When a Si atom (bonded to 3 O at 1.61 to 1.62 Å and 1 Si at 2.43 Å; 1.3 Å from the defect's centre; 4.4 Å into the amorphous SiO2 from the interface) at an O vacancy (charge 0; 3.9 Å into the amorphous SiO2 from the interface) in a stack of SiO2 on (001) silicon (model 2) is calculated with HSE06 ΔSCF (remark: atoms' shifts narrowly missed their lab check; one small model of the interface; the frozen core made Si's shifts 12% too large in test molecules; includes this model's interface dipole), the Si 2p BE shift (zero at the mean line inside defect-free Si) is 3.23 eV.

When a defect pair of a substitutional C atom and F at an interstitial site in silicon (charge -1, atom: Si with 1 F at 1.89 Å, 1 C at 2.07 Å and 3 Si at 2.42 to 2.46 Å, 1.9 Å from the defect) is calculated with r²SCAN ΔSCF (remark: such values missed their lab check; one k-point can split like atoms by about 0.3 eV; the frozen core may make Si's shifts 10 to 20% too large), the Si 2p core-level shift relative to the perfect crystal is 0.62 eV, the initial-state term of ΔEB(Si 2p) (defective minus perfect crystal) is 0.59 eV and the final-state relaxation contribution to the Si 2p BE shift from the perfect-lattice value is 0.03 eV.

When a Si atom (bonded to 4 C at 1.85 to 1.91 Å; 4.8 Å from the defect's centre; 5.8 Å into the 4H-SiC from the interface at the Si face (0001) of 4H-SiC) at interstitial H (charge -1; 2.5 Å into the 4H-SiC from the interface at the Si face (0001) of 4H-SiC) in a stack of N-incorporated SiO2 on the polar surfaces of 4H-SiC is calculated with PBEsol ΔSCF on HSE06 geometries (remark: atoms' shifts narrowly missed their lab check; one small model of the interface; the frozen core made Si's shifts 12% too large in test molecules), the Si 2p core-level shift (CLS) referenced to the average binding energy inside the 4H-SiC with the defect absent is -0.45 eV, the initial-state component of the Si 2p binding-energy shift, referenced to the average peak position inside pristine 4H-SiC is -0.46 eV and the Si 2p final-state shift with respect to the mean line in the interior of pristine 4H-SiC is 0.01 eV.